glassy Ga2O3, Ga atom (neighbours O at 1.84, 1.85, 1.86 and 1.95 Å; nearest metal Ga at 2.94 Å; 2.07 Å from the defect) at an O vacancy (charge +1; the missing O was bonded to 4 Ga; nearest metals Ga at 1.7 Å, Ga at 2.1 Å, Ga at 2.2 Å, Ga at 2.3 Å and Ga at 3.3 Å)
functional: HSE06 on r²SCAN geometries
remark: a learned potential made the glass; this form is never the stable one in HSE06
net s spin on the atom (in its PAW sphere): 0.007 electrons
net p spin on the atom (in its PAW sphere): 0.011 electrons
net d spin on the atom (in its PAW sphere): 0.009 electrons

α-Al2O3 in R-3c, F on O's site next to a vacancy of O, charge 0, spin 1/2, about C1 symmetry, nucleus: Al with 3 O at 1.87 to 2.05 Å, with the most spin
functional: DD-PBE0 on HSE06 geometries
quadrupole coupling eQVzz/h of ²⁷Al: -12.7 MHz
net spin on the atom (in its Voronoi cell): 0.252 electrons

the transition state of the gas-phase protolysis Mo(CH2CHCH2)Cp(CO)2 + HCOOH → Mo(CH2CHCH2)(HCOO)(CO)2 + CpH, singlet path
functional: ωB97X-D3(BJ)
magnitude of the imaginary frequency: 1228 cm-1
total Hirshfeld charge on the first reactant's atoms: -0.01 e

glassy InGaZnO4, O atom (bonded to 2 Ga and 2 Zn; 2.83 Å from the defect) at an O vacancy (charge 0; the missing O was bonded to 1 In and 2 Ga; nearest metals Ga at 1.6 Å, Ga at 1.8 Å, In at 2.3 Å, Zn at 2.9 Å and Zn at 3.0 Å)
functional: r2SCAN
remark: such values missed their lab check; a learned potential made the glass
quadrupole coupling C_Q of ¹⁷O: -3.32 MHz
field-gradient asymmetry η: 0.87

ZrO2 in the antipolar Pbca structure with a cation-site Si doping level of 6.25%, clamped to the polar phase's (001) plane at +1% biaxial strain, in its own lowest orientation, one quasi-random Zr30Si2O64 cell
functional: HSE06 on r²SCAN+rVV10 geometries
remark: not checked against measurements
energy relative to the monoclinic film: 115.8 meV per formula unit

gas-phase dissociative electron attachment e⁻ + BH2Me → BH2⁻ + CH3
functional: CCSD(T)//ωB97X-D3(BJ)
remark: not checked against measurements; a ground state's spin is unsure
thermochemical threshold energy at 0 K: 4.20 eV

reaction SiH3SiH2SiH2* → SiH3SiH2* + SiH2* on Si/Ti-terminated C54-TiSi2(131) (axes a < b < c)
functional: harmonic transition-state theory on optB88-vdW//rev-vdW-DF2
remark: the same calculation in rev-vdW-DF2 missed its lab check on barriers; a bond is so stretched that an adsorbate may be little more than its pieces; the barrier may be too low, as DFT didn't follow the whole path
log10 of the forward rate constant in s⁻¹ (200 °C): 6.8
log10 of the forward rate constant in s⁻¹ (300 °C): 8.0
log10 of the forward rate constant in s⁻¹ (400 °C): 8.8

beta-trisilicon tetranitride, Mn in an interstitial position (Mn_i), with the pure elements as reservoirs
functional: HSE06
remark: a lower state may be missing; a hybrid suits this metal reservoir poorly; not checked against measurements
formation energy with Fermi level in mid gap: 2.85 eV
most stable charge with Fermi level in mid gap: 1 e
formation energy with Fermi level at valence band top (charge +2): -2.84 eV
formation energy with Fermi level at valence band top (charge +1): -0.04 eV
formation energy with Fermi level at valence band top (charge 0): 4.58 eV
formation energy with Fermi level at valence band top (charge -2): 14.60 eV

cubic magnesia in No. 225, C dopant on an O site (C_O), in its lowest form at each charge
functional: HSE06
remark: not checked against measurements
relaxation volume (charge -1, Fermi level at the valence band top): 9.8 Å³
relaxation volume (charge -1, Fermi level at the conduction band bottom): -0.6 Å³

rutile TiO2, (110) film strained 50% of the way to the lattice of SnO2, space group Ima2, the ideal rutile cell's axes a ≤ b
functional: LDA
remark: the same calculation in r2SCAN+rVV10 missed its lab check; the cell is polar, so this may be a frozen ferroelectric's response; its symmetry isn't settled; r2SCAN+rVV10 missed a lab check of how strain shifts anatase's soft mode; undoped rutile TiO2 comes out much too soft
soft-mode frequency along a: 75 cm-1
soft-mode frequency along b: 75 cm-1
soft-mode frequency along c: 39 cm-1
soft-mode share of the ionic permittivity along a: 0.19
soft-mode share of the ionic permittivity along b: 0.19
soft-mode share of the ionic permittivity along c: 0.64

metal-insulator-metal structure with Mo(110) electrodes and an amorphous Al2O3 dielectric, O atom (bonded to 2 Al at 1.70 to 1.80 Å and 1 Mo at 2.37 Å; 2.4 Å into the amorphous Al2O3 from the electrode's outer plane) in a stack
functional: LAK ΔSCF on r²SCAN geometries
remark: atoms' shifts narrowly missed their lab check; one small model of the interface; the stack has a lower, rebuilt form; the oxide's binding energies are probably too high
core-level O 1s binding energy (from the Fermi level, calibrated to one measured line): 530.68 eV

hydrolytic scission by liquid water of the silicon–nitrogen bond in SiH3-NHSiH3 (a cluster representing hydrogen-rich nitride or polysilazane), 3 further explicit waters, in pure water, an alternative to the lowest path found, associative path
functional: r²SCAN-D4/SMD//B3LYP-D4
remark: this method missed its lab check; ωB97M-V's Si-N barriers are far below those from measured etch rates
Gibbs energy barrier at 25 °C (largest rise from the reactants or any minimum reached first): 93.8 kJ/mol

atomic H adsorbed on Rh(111) precovered with 15.9 Si per nm², 1.57 nm² cell
functional: rev-vdW-DF2
remark: this method missed its lab check on clean surfaces; the clean surface's cell may differ in width
change in adsorption energy from the clean surface (positive if weaker): 0.49 eV

an adlayer of atomic I on Co/Si-terminated CoSi(100), 1.17 nm² cell
functional: rev-vdW-DF2
remark: at best metastable in rev-vdW-DF2
work function (7.7 per nm²): 5.07 eV
mean Bader charge per adsorbate (7.7 per nm²): -0.21 e

the reaction Mo(CH3C(CH2)(CH3)N)* → Mo* + CH3C(CH2)(CH3)N* on Mo/N-terminated β-Mo2N(001)
functional: rev-vdW-DF2
remark: this method missed its lab check; the barrier may be too low, as DFT didn't follow the whole path
activation barrier from the adsorbed reactant: 1.02 eV

reactant complex of the gas-phase protolysis Ir(acac)(cod) + N2H4 → Ir(NH2NH)(cod) + Hacac, singlet; Hacac: acetylacetone (enol), acac: acetylacetonate, cod: 1,5-cyclooctadiene
functional: PW6B95-D3(BJ)//ωB97X-D3(BJ)
remark: not checked against measurements
enthalpy at 298 K relative to the separated reactants: -10.7 kJ/mol

(101) face of alpha-cristobalite SiO2 carrying 4.9 hydroxyls per square nanometre as single silanols, F atom (bonded to P; one of 5 alike) of intact adsorbed PF5, coverage 0.61 per nm²
functional: r²SCAN+rVV10
remark: at best metastable, as a reacted form is lower
bond length F-P: 1.55 Å
height above the adsorbate-free surface's top heavy atom: 3.2 Å

La,Ge-codoped t-Hf0.5Zr0.5O2 (P42/nmc) with 6.25% La and 3.12% Ge on the cation sublattice and 1.56% of O sites vacant for charge compensation, stress-free, one quasi-random Zr15Hf14La2GeO63 cell
functional: HSE06 on r²SCAN+rVV10 geometries
remark: not checked against measurements
highest filled level relative to the polar Pca21 phase's (aligned at the anions): -0.13 eV
lowest empty level relative to the polar Pca21 phase's (aligned at the anions): 0.78 eV

non-crystalline In-Zn oxide of metal composition In:Zn = 1:1, O atom (bonded to 1 In and 3 Zn; 2.85 Å from the defect) at an O vacancy holding one H (charge +1; as H on metal; the missing O was bonded to 1 In and 3 Zn; nearest metals Zn at 1.9 Å, Zn at 2.0 Å, Zn at 2.2 Å, In at 2.4 Å and Zn at 3.0 Å)
functional: r2SCAN
remark: not checked against measurements; a learned potential made the glass; without the cell's charged background, about 0.2 eV higher per unit of positive charge; with the core hole its sign may differ
initial-state O 1s binding-energy shift (relative to its element's mean in the defect-free film): 0.13 eV
initial-state O 1s binding-energy shift (relative to the same atom without the defect): 0.19 eV

HfO2 on SiO2 (both amorphous, model 2), O atom (bonded to 1 Si at 1.65 Å and 2 Hf at 2.20 to 2.22 Å; 0.4 Å into the amorphous SiO2 from the interface) in a stack
functional: r²SCAN ΔSCF on HSE06 geometries
remark: atoms' shifts narrowly missed their lab check; one small model of the interface; includes this model's interface dipole
core-level O 1s binding-energy shift (relative to the mean line inside the amorphous HfO2): 0.83 eV

layer of N atoms adsorbed on Sc/Si-terminated ScSi(010) (lattice constants c < a < b), 1.16 nm² cell
functional: optB88-vdW//rev-vdW-DF2
remark: not checked against measurements; the surface itself rearranges; lies above a mixture of thinner and denser layers in rev-vdW-DF2
mean formation energy per adsorbate (6.9 per nm², against N2(g)): -1.26 eV
mean formation energy per adsorbate (8.6 per nm², against N2(g)): -1.38 eV

clean W(110), O atom (bonded to H and C, and to W of the surface) of intact adsorbed acetic acid, coverage 0.88 per nm²
functional: PBEsol ΔSCF on r²SCAN+rVV10 geometries
remark: not checked against measurements; at best metastable, as a reacted form is lower
core-level O 1s binding-energy shift (relative to O bonded to H and C in gaseous AcOH, after adding the adsorbate-free surface's work function): -1.79 eV

H3O⁺-assisted cleavage of the Zr–O bond by HF in water for the Zr(OH)2F-OZr(OH)3 cluster model of ZrO2, 3 further explicit waters, etchant at 1 mol/L, its parts already together, a path on which the metal first binds the new group
functional: r²SCAN-D4/SMD//B3LYP-D4
remark: this method missed its lab check; the metal has fewer neighbors than in many solids, so may react far more easily than its film; the metal may hold too few waters; ωB97M-V's barriers on metals are below measured ones; forms with a further bridge, which can be much lower, were left out
Gibbs energy barrier at 25 °C (largest rise from the reactants or any minimum reached first): 52.9 kJ/mol
log10 of the Eyring rate per bond in s⁻¹ (25 °C, 1 mol/L of preassociated etchant): 3.5

O interstitial in amorphous In-Ga-Zn-O (In:Ga:Zn = 3:1:1), mean over 3 sites with 2 In + 1 Ga + 1 Zn around the defect's anion, Fermi level at the conduction band minimum, against ½O2
functional: HSE06
remark: a learned potential made the glass; not checked against measurements, and a related check on crystals missed
formation energy (charge -2): -0.25 eV

amorphous HfO2 with 6.7 OH per nm², reaction O-H* + Hf(OtBu)4 → O-Hf(OtBu)3* + tBuOH (Hf(OtBu)4 = tetrakis(tert-butoxo)hafnium) at a full inhibitor layer of acetylacetone (enol) (bound by Hacac + OH* → C5H7O2* + H2O; 3.3 per nm²), less one molecule per cell,, 1.19 nm² cell
functional: r²SCAN+rVV10
remark: not checked against measurements; a surface atom is drawn up, over an unknown barrier; an unconfirmed saddle; crowded by its periodic images; one patch of a glass that a learned potential made
activation barrier (from the adsorbed state): 2.01 eV

cubic diamond (carbon), substitutional vanadium atom, charge +1, V relaxed off the site, no free-carrier scattering, 1e20 defects/cm³
functional: r²SCAN + T-matrix and Boltzmann transport
remark: this method missed its lab check on dopants that give free carriers
mean phonon-defect scattering rate (4 THz): 0.89 ns⁻¹
mean phonon-defect scattering rate (6 THz): 7.3 ns⁻¹
mean phonon-defect scattering rate (8 THz): 100 ns⁻¹
mean phonon-defect scattering rate (12 THz): 190 ns⁻¹
mean phonon-defect scattering rate (16 THz): 140 ns⁻¹
mean phonon-defect scattering rate (24 THz): 140 ns⁻¹

lone vanadium atom on a free-standing one-layer 1H-WS2 membrane with a top-side S vacancy dimer, where it lands from above, in a periodic sheet of 79 atoms
functional: HSE06+rVV10 on r²SCAN+rVV10 geometries
highest filled level relative to the vacuum (on the atom's side): -5.62 eV
lowest empty level relative to the vacuum (on the atom's side): -4.15 eV

oxygen vacancy with added hydrogen near the interface between HfO2 and (001) silicon, 0.3 Å into the amorphous HfO2 from interface 1, the upper (001) face of Si against HfO2
functional: HSE06
remark: one site in one model; a lower structure may be missing; the passivant doesn't stay bonded at the defect; the defect moves or rebonds away from this site; not checked against measurements
binding energy (positive if bound) relative to a free H atom (charge +2 before and after): 3.93 eV

InAs (F-43m) with Al on 6.25% of the In sites (1.1×10²¹ cm⁻³), periodic array of neutral dopants, at the undoped r2SCAN+rVV10 lattice, no spin-orbit coupling
functional: r2SCAN
remark: not checked against measurements
band velocity relative to the undoped band's (corrected for the array's band folding, conduction band, at the level that one electron per dopant would reach): 0.99
spectral weight kept by the unfolded band (conduction band, at the level that one electron per dopant would reach): 98 %
share of the band on Al (conduction band, at the level that one electron per dopant would reach): 1.5 %
share of the band on the replaced atom before doping (conduction band, at the level that one electron per dopant would reach): 3.4 %

bromellite (beryllia)
functional: r2SCAN
top of the phonon bands (224-site supercell, without LO-TO splitting): 1090 cm-1

dipolar dissociation (DD) channel e⁻ + CH2SH → H⁻ + [HSCH]⁺ + e⁻ (gas phase), parent molecule: sulfanylmethyl radical
functional: B2GP-PLYP-D3(BJ)//ωB97X-D3(BJ)
remark: not checked against measurements
thermochemical threshold energy at 0 K: 11.81 eV

amorphous indium gallium zinc oxide with an atomic ratio of In:Ga:Zn = 2:1:2, O atom (bonded to 2 In and 2 Zn at 2.02 to 2.25 Å), defect-free, quenched sample 2
functional: HSE06 on r²SCAN geometries
remark: such values missed their lab check; a learned potential made the glass; the sign means little, as η is near 1
quadrupole coupling C_Q of ¹⁷O: -2.60 MHz